Calculations on ScPdGa (P63/mmc) with GGA-PBEsol yield a density ρ of 7.332 g/cm³, an average distance from each atom to its closest neighbor of 2.666 Å, a cell length a of 4.377 Å, a c of 6.037 Å and a d_min(Pd–any atom) of 2.527 Å.
With SOGGA, we obtain for W2ReS3Se3 (Cm) (remark: doubtful: it includes the strain energy of another functional's geometry) a ΔH_f of -0.57 eV/atom.
Calculations on orthorhombic CaVO3 (P = 4 GPa) with r2SCAN meta-GGA yield a DOS within ~0.4 eV of E_F of 0.362 states/eV per atom, a spin polarization near the Fermi level of 90.11 % and a maximum atom-resolved spin moment of 1.015 Bohr magnetons.
Calculations on MnPd4Cu3Ni (Fmm2) (P = 6 GPa) with r2SCAN meta-GGA yield an atomic volume of 12.9 Å3/atom.
Calculations on RuNi3Rh3Al (R3m) with r2SCAN meta-GGA yield a computed energy band gap of 0.00 eV.
Calculations on Co2Ni2GeSi (P4/mmm) with TASK yield a DOS within ~0.4 eV of E_F of 0.772 states/eV per atom.
With mTASK, we obtain for CFN (Imm2) (P = 1 GPa) a computed E_g^dir of 8.824 eV.
With GGA-PBEsol, we obtain for Mn3FeHg2Al2 (Fmmm) a DOS within ~0.2 eV of E_F of 0.590 states/eV per atom, a spin polarization near the Fermi level of -29.14 %, a shear modulus (VRH average) of 64.44 GPa, a Hill Young's modulus E_H of 165.1 GPa, a maximum atom-resolved spin moment of 2.927 Bohr magnetons and a Voigt-Reuss-Hill Poisson ratio ν_VRH of 0.281.
With GGA-PBEsol, we obtain for ZrTaCoSi2 (I-4m2) an atomic volume of 15.5 Å3/atom.
Calculations on V3Fe2 (P4/mmm) with GGA-PBEsol (remark: doubtful) yield a total magnetic moment per atom of 0.21 μ_B/atom.
Calculations on K2SiAsP (Ima2) with AM05 yield an electron effective mass of 0.75 m₀.
Calculations on MgHg3STe3 (Pmm2) with GGA-PBEsol yield a DOS within ~0.2 eV of E_F of 0.022 states/eV per atom.